Calculated properties

At the HSE06 on r2SCAN geometries level, a Ga atom (bonded to 5 O at 1.82 to 2.11 Å) in amorphous InGaZnO₄ (a-InGaZnO₄) (quenched sample no. 5, free of defects) (remark: such values missed their lab check; a learned potential made the glass) shows a quadrupole interaction constant C_Q of the ⁷¹Ga nucleus of -18.8 MHz.
According to r2SCAN+rVV10, α-cristobalite SiO₂(101) precovered with 4.9 F/nm², with 2.5 O/nm² each then replaced by 2 F (A = 1.63 nm² per surface cell) has a number of back bonds broken in the simulation cell of 0.0.
At the r2SCAN meta-GGA level, the Σ9 (771)/(-5-57)[1-10] asymmetric tilt grain boundary in diamond-cubic C (remark: not checked against measurements; a lower structure may exist) shows a Griffith work of fracture to the crystal's plain, relaxed surfaces of 7.54 J/m^2.
According to DFT (PBEsol), Ru (ruthenium) [Fm3̄m] (under uniaxial tension along [111], all other stress components relaxed) (remark: not checked against measurements; in r2SCAN an instability sets in before the peak) has an engineering tensile strain at peak stress of 20 %.
According to HSE06-D3(BJ)//r2SCAN+rVV10, the reaction Hf* + TMEDA(g) → Hf(TMEDA)* (TMEDA = tetramethylethylenediamine) at a top Hf atom (originally bonded to 5 F and 1 O) on amorphous HfO₂ (6.7 F nm⁻²) (A = 1.19 nm² per surface cell) (remark: not checked against measurements; a state may be metastable; one patch of a glass that a learned potential made; the surface is metastable, as it has a lower form) has a reaction energy of the ligand's uptake of -2.06 eV.
According to HSE06 hybrid DFT, wurtzite Ga0.75Sc0.25N with Al on 16.7% of the cation sites (stress-free, one quasi-random Ga28Sc12Al8N48 cell) (remark: not checked against measurements) has a κ_⊥ (static, perpendicular to c, fixed strain) of 9.79 and an ε_∥(0) for E ∥ c at fixed strain of 12.06.
At the r2SCAN meta-GGA level, Zr₂CuGe₄ [Cmcm] (structure optimized with r2SCAN, axes chosen so that b > a > c) shows an average Fermi velocity of 5.90 ×10⁵ m/s.
At the DFT (PBEsol) level, the band of the symmetric N-H stretch of hydrogen-bonded NH2 bonded to Si (one mode per cell) at the reacting site after the step N-H* + Hf(MeCp)2Me(OMe) → N-Hf(MeCp)2(OMe)* + CH4 on β-Si3N4(0001) with 6.0 NH2 and 6.0 NH per nm² (1.5 nm² cell) (remark: the product may have lower forms) shows a d_avg of the bonds involved in the stretching mode of 1.025 Å.
According to r2SCAN ΔSCF on r2SCAN+rVV10 geometries, a C atom (in C6H6N; bonded to N and 2 C) of the adsorbed product of the step OH* + aniline → NHPh* + H2O on hydroxylated wurtzite ZnO(0001), with 5.6 bridging OH per nm² (coverage 0.92 per nm²) (remark: not checked against measurements; the slab has an unscreened polarization field; the product may have lower forms) has a binding-energy shift ΔE_b of the C 1s photoemission peak from that of C bound to N and 2 C in gaseous benzenamine of -2.53 eV, an initial-state part of the C 1s shift (relative to C bonded to N and 2 C in gaseous aniline) of -1.22 eV and a final-state (screening) part of the C 1s shift (relative to C bonded to N and 2 C in gaseous aniline) of -1.31 eV.
According to r2SCAN+rVV10, polar orthorhombic ZrO₂ (No. 29) with Al on 12.5% of cation sites, filling adjacent cation planes perpendicular to the b axis one after another, and compensating vacancies on 3.12% of O sites (Zr₂₈Al₄O₆₂ supercell, zero stress) (remark: not checked against measurements; the polar phase is strongly distorted) has an average high-frequency dielectric constant ε_∞ of 4.80.
At the r2SCAN with HSE06 band edges level, the Ta_Al defect in alpha-alumina (chemical potentials referenced to the elemental phases) (remark: not checked against measurements) shows a formation energy with the Fermi level at midgap of 3.55 eV and a stable charge state q at midgap E_F of 2 e.
According to HSE06 hybrid DFT, O_i near the a-Al₂O₃/a-InGaZn₄O₇ interface (7.0 Å into the amorphous InGaZn4O7 from interface 2, bonded to 1 In + 3 Zn at charge +2, bonded to 1 Ga + 2 In + 1 Zn at charge -2) (remark: one site in one model; the glass itself may hold the carrier; the defect moves or rebonds away from this site; this method missed its lab check; includes rebonding) has a vertical trap level E_T − E_V(a-InGaZn₄O₇) for charge +1 → 0 of 2.58 eV, an E_rel (q: +1 → 0, after the vertical transition) of 1.66 eV, a vertical trap level E_T − E_V(a-InGaZn₄O₇) for charge 0 → +1 of -0.02 eV, an E_rel (q: 0 → +1, after the vertical transition) of 0.94 eV and an offset ΔQ of the potential energy minima in the configuration coordinate diagram, +1/0 of 5.4 amu^½ Å.